Simulation summary

At the r2SCAN+rVV10 level, the reaction TiCl4 → TiCl2* + Cl* + Cl* (in which further bonds part too) on clean Mo(110) (1.12 nm² surface unit cell) (remark: not checked against measurements; other bonds change too) shows a reaction energy to the adsorbed products, relative to the separated reactants of -4.16 eV. According to optB88-vdW//rev-vdW-DF2, the loss of one H atom from adsorbed CH3C(O)CHCHCHCH to the Ru(0001) surface, leaving CH3C(O)CHCHCHC* and H* (remark: not checked against measurements) has a reaction energy with each species adsorbed separately of -0.33 eV.